Calculated properties

Within r2SCAN+rVV10, Ta/N co-substituted polar orthorhombic Hf₀.₅Zr₀.₅O₂, Ta at 12.5% of the cation sublattice and N at 6.25% of the anion sublattice (stress-free, one quasi-random Hf14Zr14Ta4O60N4 cell, single domain, axis 1 the long one and 3 along the polarization as counted from fluorite) (remark: not checked against measurements) is found to have a piezoelectric coefficient d33 of -1.4 pm/V, a piezoelectric coefficient d31 of -3.5 pm/V, a piezoelectric coefficient d32 of -2.3 pm/V, a piezoelectric coefficient d15 of -3.6 pm/V, a piezoelectric coefficient d24 of 7.9 pm/V and a film piezoelectric modulus d33,f under substrate clamping, along c of -3.20 pm/V. hydrolysis of the Ge–Si bond in the SiGe cluster model Ge(SiH₃)(OH)₂-SiH₃ by H2O in aqueous solution (6 further explicit waters, in pure water, direct path with no adduct) was studied in LC-ωPBE-D3(BJ)/SMD//B3LYP-D4 (remark: this method missed its lab check; the change with temperature is unreliable; ωB97M-V's barriers for Ge and SiGe are far above those from measured etch rates), where its log10 of the Eyring rate constant per bond (s⁻¹) in pure water at 80 °C equals -12.6 and its log10 of the Eyring rate constant per bond (s⁻¹) in pure water at 160 °C equals -9.7. Within HSE06 ΔSCF on r2SCAN geometries, the O–Mo complex (Oᵢ–Mo_In) in cubic In₂O₃ (charge +1, on the In site with 6 O at 2.13 to 2.23 Å, atom: Mo with 7 O at 1.80 to 2.41 Å, part of the defect) (remark: such values missed their lab check, which had only other elements) is found to have a Mo 3d core-level binding energy shift relative to substitutional Mo on the In site in charge state +3 of -0.89 eV. Within r2SCAN+rVV10, the band of the W-O stretch of OH bonded to Ga and W (one mode per cell) at the reacting site after the step O-WF5* + H2O → O-WF4(OH)* + HF (earlier: WF6 binds at O-H and loses F as HF) on amorphous InGaZnO₄ surface with 6.9 OH groups per nm² (1.2 nm² cell) (remark: not checked against measurements; one small patch, and a learned potential made the glass; the product may have lower forms) is found to have a surface-normal component of the infrared intensity per cell of 9.5 km/mol. Within rev-vdW-DF2, the band of the Si-O stretch of O bonded to Si and Zr (one mode per cell) at the reacting site after the step O-SiMe3* + ZrCp(NMe2)3 → O-Zr(C5H5)(NMe2)2* + SiMe3(NMe2) (earlier: SiMe3(NMe2) binds at O-H and loses NMe2 as HNMe2) on (101) surface of α-cristobalite SiO₂ with 4.9 Q³ silanols/nm² (1.6 nm² cell) (remark: such values missed their lab check in r2SCAN+rVV10; the product may have lower forms) is found to have a vibrational frequency in the harmonic approximation of 1011 1/cm. The H–Hf complex (Hᵢ–Hf_Al) in alpha-Al₂O₃ (#167) (charge +1, spin 1/2, about C1 symmetry, nucleus: Hf with 1 H at 1.92 Å and 6 O at 1.99 to 2.11 Å, part of the defect, 1.92 Å from the atom with the most spin) was studied in PBEsol on HSE06 geometries (remark: this charge is never the stable one; the isotropic part lacks core polarization), where its ¹⁷⁷Hf isotropic hyperfine parameter a_iso equals 44.9 MHz and its ¹⁷⁷Hf dipolar HFC A_dip (A∥ = A_iso + 2A_dip) equals 15.6 MHz. Within GGA-PBEsol, La₃Rh₄Ge₄ (#71) (r2SCAN structure, axes a < b < c) is found to have a ballistic-limit conductance per cross-sectional area, current crossing the (111) plane of 0.373 ×10¹⁵ S/m². the Fe adatom defect in free-standing monolayer MoTe₂ (2H phase) was studied in rev-vdW-DF2 (remark: the same atoms are lower as another defect; not checked against measurements), where its formation energy of the neutral defect relative to bulk bcc Fe equals 3.17 eV. the oxygen vacancy with added fluorine near the interface between Al₂O₃ and (001) germanium (0.4 Å into the amorphous Al2O3 from interface 1, the upper (001) face of Ge against Al2O3) was studied in HISS (remark: one site in one model; a metastable level in HSE06; includes a wider rearrangement of the stack; the same calculation in HSE06 missed its lab check), where its energy of the +1/0 charge transition level above the valence-band maximum of germanium equals 0.65 eV. an isolated Pt adatom on Pd(100) was studied in transition-state theory on RPBE with PBEsol's prefactor (remark: the same calculation in r2SCAN+rVV10 missed its lab check on barriers; the slab's magnetism may be an artefact; the prefactor is assumed, and may be tenfold off), where its site-exchange rate per path with a top-layer atom, 25 °C equals 72 s⁻¹, its site-exchange rate per path with a top-layer atom, 100 °C equals 9300 s⁻¹, its site-exchange rate per path with a top-layer atom, 250 °C equals 2.4e+06 s⁻¹ and its site-exchange rate per path with a top-layer atom, 400 °C equals 5.1e+07 s⁻¹. The recoil ejection of O from the surface of uncovered rutile TiO₂(110) surface (kick 50° from the outward normal at a random open azimuth to the O atom, which has 2 O-Ti bonds to the surface and is outermost, 1.15 nm² cell at 0 K) was studied in r²SCAN (remark: not checked against measurements), where its energy cost of removing a neutral oxygen atom with all atomic positions fixed equals 8.17 eV. The adsorbed product of the step S-H* + WF6 → S-WF5* + HF on (2×1)-reconstructed Ge(100) surface with one Ge–SH and one Ge–H per dimer, all Ge–SH on the same side of the row (coverage 0.78 per nm²) was studied in r2SCAN on r2SCAN+rVV10 geometries (remark: the product may have lower forms), where its vacuum level with the adsorbate relative to that of the adsorbate-free surface equals 0.44 eV. A substitutional Fe impurity at the Si site in beta-SiC (3C polytype, charge +2, spin 1, about Td symmetry) was studied in DD-PBE0 on HSE06 geometries (remark: may be spin-contaminated), where its spin population summed over all C atoms equals -0.60 electrons, its spin population summed over all Fe atoms equals 2.45 electrons and its spin population summed over all Si atoms equals 0.15 electrons. The Se–S complex (Se_Si–S_Si) in diamond cubic Si (net spin 1 μB at charge +1 and 0 μB at charge 0) was studied in HISS (remark: depends on the cell's size; such barriers missed their lab check, and real ones can be far lower), where its Marcus barrier for electron capture in charge state +1 equals 0.18 eV. Si₂Cl₆ adsorbed at 13.4 Si nm⁻² precoverage on the Ni-terminated δ-Ni₂Si(100) surface (axes b<a<c) (1.05 nm² cell) was studied in r2SCAN+rVV10//rev-vdW-DF2 (remark: the same calculation in rev-vdW-DF2 missed its lab check on clean surfaces), where its surface binding energy of the adsorbate, Eb (negative if bound) equals -0.61 eV. A substitutional Re impurity at the Si site in beta-Si₃N₄ (charge 0, spin 1/2, about Cs symmetry, nucleus: N with 2 Si at 1.69 to 1.71 Å and 1 Re at 1.92 Å, 1.92 Å from the atom with the most spin, mean of 2 alike) was studied in HSE, where its spin-up minus spin-down p occupation in the atom's PAW sphere equals 0.049 electrons. A free-standing 1.06 nm diameter [001] nanowire of Al3Ti (I4/mmm) (D022 structure, 48 atoms per repeat, as Al36Ti12) was studied in r²SCAN (remark: this method missed its lab check on elements' work functions; partly reconstructed from the ideal cut; magnetic here, unlike the bulk, perhaps spuriously), where its Φ equals 4.13 eV. A vacancy of Ga next to interstitial F in wurtzite GaN (P63mc) (net spin 2 μB at charge 0 and 1 μB at charge -1) was studied in r²SCAN (remark: the same atoms are lower as another defect; the spin is unsure; such barriers missed their lab check, and real ones can be far lower), where its Marcus barrier for electron capture in charge state 0 equals 0.52 eV and its Marcus barrier height for hole trapping at the defect with charge -1 equals 0.39 eV. (Zn, Hf) co-doped layered hexagonal AlN with 16.7% Zn and 16.7% Hf on the cation sites, layers held flat (clamped to the wurtzite phase's (0001) plane at +3% biaxial strain, one quasi-random Al32Zn8Hf8N48 cell) was studied in r²SCAN (remark: not checked against measurements), where its a lattice parameter equals 3.315 Å and its c-axis lattice parameter equals 4.459 Å. An O atom (bonded to 1 In and 3 Ga; to 1 In and 2 Ga without the defect; 3.96 Å from the defect) at interstitial H (charge -1; as H on metal; nearest metals Ga at 1.5 Å, Ga at 2.6 Å, Ga at 2.7 Å, In at 2.8 Å and Ga at 3.1 Å) in amorphous In-Ga oxide (In:Ga = 1:5) was studied in r²SCAN (remark: not checked against measurements; a learned potential made the glass; usually not the lowest form at this charge; includes a lasting rearrangement of the glass; without the cell's charged background, about 0.2 eV higher per unit of positive charge; with the core hole its sign may differ), where its initial-state ΔBE(O 1s) vs. the O mean in the defect-free film equals 0.22 eV and its O 1s BE shift (initial state only, same atom, defective minus pristine) equals 0.31 eV. The recoil ejection of H from the surface of clean Mo(110) + 3.6 H/nm² (kick along the outward normal to the H atom, which has 3 H-Mo bonds to the surface and is outermost, 0.84 nm² cell at 0 K, one trajectory after a recoil of 3.306 eV) was studied in r2SCAN molecular dynamics, where its magnetic moment from the spin density inside the H's atomic spheres at a simulation time of 2.19 fs equals 0.00 Bohr magnetons, its magnetic moment from the spin density inside the H's atomic spheres at a simulation time of 4.71 fs equals 0.00 Bohr magnetons, its magnetic moment from the spin density inside the H's atomic spheres at a simulation time of 7.39 fs equals 0.00 Bohr magnetons, its magnetic moment from the spin density inside the H's atomic spheres at a simulation time of 11.99 fs equals 0.30 Bohr magnetons and its magnetic moment from the spin density inside the H's atomic spheres at a simulation time of 18.72 fs equals 0.35 Bohr magnetons. Within ωB97X-D3(BJ), the transition state of the gas-phase abstraction Ir(acac)(cod) + CH3 → Ir(CH3C(O)CHC(CH2)O)(cod) + CH4 (doublet path; acac: acetylacetonate, cod: 1,5-cyclooctadiene) is found to have an unsigned imaginary frequency νi of 1648 1/cm, a Hirshfeld group charge Q of the atoms originating from the first reactant of -0.02 e and a net unpaired spin population on the atoms from the first reactant of 0.45. Within PW6B95-D3(BJ)//ωB97X-D3(BJ), the reactant complex of the gas-phase reaction Mo(MeCp)(CO)(NO) + Si(OH)(OSiH3)3 → MoH(OSi(OSiH3)3)(MeCp)(CO)(NO) (singlet; second reactant: a molecular model of a lone silanol; surface modeled: silica) (remark: not checked against measurements) is found to have an enthalpy relative to the separated reactants at 298 K of -167.9 kJ/mol. Within LAK on r2SCAN geometries, an O atom (bonded to 3 In and 1 Zn; 3.95 Å from the defect) at an O vacancy holding one H (charge +1; as H on metal; the missing O was bonded to 3 In and 1 Zn; nearest metals Zn at 2.0 Å, In at 2.1 Å, In at 2.2 Å, In at 2.8 Å and In at 3.5 Å) in amorphous indium zinc oxide with an atomic In:Zn ratio of 2:1 (remark: such values missed their lab check; a learned potential made the glass) is found to have a NQCC C_Q for ¹⁷O of 2.91 MHz.